DFT results

[DFT-PBEsol] AlBP2 (P3m1), (11-20) plane strained biaxially by -0.5%: volume = 15.6 Å3/atom